tetragonal LaWN₂ (P4/mmm) was studied in HSE, where its computed band gap equals 0.00 eV.
Within HSE12, trigonal MgSrAu₂Zn₂ (P-3m1) is found to have a computed band gap of 0.00 eV.
tetragonal indium(III) arsenate (InAsO₄) (I4₁/amd) was studied in HSE, where its computed band gap equals 3.82 eV.
orthorhombic SnVGe₂ (Pmc2₁) (keeping the SnSiGe₂ lattice) was studied in HSE, where its computed band gap equals 0.00 eV.
Within SCAN+rVV10, ZrTeSe4 (C2/m) is found to have a computed band gap of 0.68 eV.
InTiF5 (Imm2) was studied in mTASK, where its computed band gap equals 2.41 eV.
TaS2 (R-3m) was studied in TM, where its computed band gap equals 0.00 eV.
tetragonal Ti₃NbMoAl₃ (P4mm) was studied in HSE, where its computed band gap equals 0.00 eV.